First-principles data

formula, symmetry, case, method, result
antiperovskite Ba3OSn, Pm-3m, [001] axis strained uniaxially by -1.5%, r²SCAN, strain energy 1.677 meV atom⁻¹; uniaxial stress σ (positive in tension) -1.022 GPa
Al7PSb6, I-4m2, [100] axis strained uniaxially by +0.5%, r²SCAN, strain energy 0.206 meV atom⁻¹; uniaxial stress σ (positive in tension) 0.459 GPa
Ni5Pu, P6/mmm, (0001)-plane biaxial strain: +0.5%, MACE-MPA-0 (machine-learned potential), strain energy 0.577 meV atom⁻¹; average of the two in-plane principal stresses (tension taken as positive) 1.343 GPa
BYNO, Fm-3m, [111] axis strained uniaxially by +0.5%, GGA-PBEsol, strain energy 0.184 meV atom⁻¹; uniaxial stress σ (positive in tension) 0.852 GPa
Cu4LaMg2Sm, P-6m2, "uniaxial [0001] strain of +1%, laterally clamped", MACE-MPA-0 (machine-learned potential), strain energy 0.452 meV atom⁻¹; uniaxial stress σ (positive in tension) 0.694 GPa
Mo5Ti3, P4/mmm, (110)-plane biaxial strain: -2.4%, EAM (force field), strain energy 21.93 meV atom⁻¹; average of the two in-plane principal stresses (tension taken as positive) -9.533 GPa
YTi2S4I, P4/mmm, -2% biaxial strain in the (001) plane, PET-OMAD-S (machine-learned potential), strain energy 13.53 meV atom⁻¹; average of the two in-plane principal stresses (tension taken as positive) -4.576 GPa
La8NP3S3, R-3m, (10-10)-plane biaxial strain: -2%, PET-OMat-S (machine-learned potential), strain energy 9.258 meV atom⁻¹; average of the two in-plane principal stresses (tension taken as positive) -2.591 GPa
BrCl2Cs3, P-6m2, [0001] axis strained uniaxially by -0.8%, DFT-LDA, strain energy 0.199 meV atom⁻¹; uniaxial stress σ (positive in tension) -0.199 GPa
ZrTiO4, Pmmm, -2.4% uniaxial strain along [010], rigid-ion Morse (force field), strain energy 10.08 meV atom⁻¹; uniaxial stress σ (positive in tension) -11.74 GPa
zinc sulfide, P6_3mc, [11-20] axis strained uniaxially by -1.2%, PET-OMAD-S (machine-learned potential), strain energy 0.816 meV atom⁻¹; uniaxial stress σ (positive in tension) -1.165 GPa
CuAu-ordered copper indium sulfide, -, "(001) plane strained biaxially by +1.6%, remaining dimensions unchanged", r²SCAN, strain energy 4.871 meV atom⁻¹; average of the two in-plane principal stresses (tension taken as positive) 2.425 GPa